DFT results

| Formula | Symmetry | Case | Theory | Remark | Result |
|---|---|---|---|---|---|
| Ga4In2PSb5 | P3m1, #156 | - | DFT (LDA) | - | volume 28.4 Å³ per atom |
| Cs3KAu2Bi2 | Pm, #6 | - | DFT-PBEsol | doubtful | mean electronic relative permittivity 8.571; long-wavelength refractive index (mean over directions) 2.928 |
| Pb4SnSe2Te3 | R3m, #160 | -1.5% biaxial strain in the (0001) plane | MACE-MPA-0 (machine-learned potential) | without LO-TO splitting | highest zone-center phonon 154 cm⁻¹ |
| CoBi2O6 | P-31m, #162 | - | DFT-r2SCAN | - | spin polarisation near the Fermi level -94.09 % |
| HfTiGe | Ima2, #46 | - | r²SCAN+rVV10 | - | volume 17.6 Å³ per atom |
| Mo2TiTe6 | C2/m, #12 | on the lattice of Zr2TiTe6 | DFT-HSE06 | - | calculated band gap 0.00 eV |
| Au2ZnSiS4 | Pmn21 | -1.2% biaxial strain in the (001) plane | DFT-PBEsol | - | volume 19.8 Å³ per atom |
| SrMgCd5 | I-4m2, #119 | - | PET-MAD-S 1.6 (machine-learned potential) | - | bulk modulus 46 GPa |
| TiRu7 | Fm-3m, #225 | - | DFT-PBEsol | - | shear modulus (Hill average) 163.3 GPa; Young's modulus (Hill average) 416.6 GPa; elastic constant C11 456.1 GPa; elastic constant C12 235.7 GPa; elastic constant C44 212.6 GPa; Poisson's ratio (Hill average) 0.275 |
| MnP-type VS | - | -1% biaxial strain in the (001) plane | DFT-r2SCAN | - | density of states within about 0.2 eV of the Fermi level 0.841 states/eV per atom; energy relative to the unstrained cell 2.308 meV/atom; mean in-plane stress, positive in tension -2.865 GPa |
| CdI2-type SiS2 | - | - | rev-vdW-DF2 | - | calculated smallest direct gap 1.933 eV |
| Y2Te3 | Fddd | - | DD-RSH-CAM | - | calculated band gap 1.41 eV |
| CsBiSeTe | R3m, #160 | - | PET-MAD-S 1.6 (machine-learned potential) | - | shear modulus (Hill average) 14.96 GPa; Young's modulus (Hill average) 38.15 GPa; elastic constant C11 47.64 GPa; elastic constant C12 14.85 GPa; elastic constant C13 20.29 GPa; elastic constant C33 48.77 GPa |
| Hg4SSeTe2 | I-42m, #121 | +2.4% uniaxial strain along [110] | DFT-r2SCAN | - | volume 31.7 Å³ per atom |
| Hf2ZrMoSi2 | Fmm2 | - | PBEsol+DMFT | - | largest lasting moment of a d shell in the paramagnet 0.079 μB; largest instantaneous moment of a d shell 1.786 μB; mass enhancement of the quasiparticles 1.039 |
| ZrInAl2 | P4/mmm | - | DFT-PBEsol | - | volume 18.5 Å³ per atom |
| Hf3SnO8 | P2, #3 | - | DFT-r2SCAN | - | formation energy -3.29 eV per atom |
| ZrNbW2N4 | Pmm2 | - | WC | - | density of states within about 0.2 eV of the Fermi level 0.298 states/eV per atom |
| In5N2PAs2 | R3m | +1.6% biaxial strain in the (0001) plane | EV93 | - | density of states within about 0.2 eV of the Fermi level 0.077 states/eV per atom |
| La2PbTiO6 | R-3, #148 | - | DFT-PBEsol | without LO-TO splitting | highest zone-center phonon 641 cm⁻¹ |
| Ti7Cr | Cmmm, #65 | - | DFT-PBEsol | - | elastic Debye temperature 375.8 K |
| TeO3 | R-3c, #167 | +1.6% biaxial strain in the (10-10) plane | DFT-r2SCAN | - | static dielectric constant 13.1 |
| HgPdAu6 | I4/mmm | - | DFT-HSE06 | - | formation energy -0.08 eV per atom |
| RbBa2TaO5 | Immm, #71 | - | DFT-PBEsol | - | calculated band gap 3.37 eV |
| MgCd4O5 | I4/m, #87 | +2% biaxial strain in the (100) plane, other dimensions held | DFT-HSE06 | - | calculated smallest direct gap 2.398 eV; mean in-plane stress, positive in tension 5.833 GPa |
| BaLuO6I | P312, #149 | - | DFT-HSE06 | - | lowest optical phonon at the zone centre (negative if imaginary) 76.17 cm⁻¹ |
| Sc2InAl2N5 | C2/m, #12 | +1% biaxial strain in the (001) plane | DFT-r2SCAN | - | lattice constant a 10.25 Å; lattice constant b 3.138 Å; lattice constant c 7.625 Å; density 5.152 g/cm³; mean distance to the nearest neighbour 2.085 Å; shortest distance from N to its first shell of neighbours 2.031 Å |
| HgCuSe2 | P3m1, #156 | - | DFT (LDA) | - | density of states within about 0.2 eV of the Fermi level 0.593 states/eV per atom |
| Mg2Au2Al | C2/m, #12 | - | DFT-PBEsol | doubtful: the k-mesh, or the interpolation on it, may be too coarse | highest zone-centre vibration of the computed cell 361.9 cm⁻¹ |
| Au2Al2Se3S | Pm, #6 | - | PET-MAD-S 1.6+D3(BJ) (machine-learned potential) | - | lowest optical phonon at the zone centre (negative if imaginary) 50.54 cm⁻¹ |
| AgScS2 | P-4m2, #115 | - | BEEF-vdW | - | elastic Debye temperature 191.8 K |
| HfPd3 | Pm-3m | - | DFT-HSE06 | - | density of states within about 0.2 eV of the Fermi level 0.111 states/eV per atom |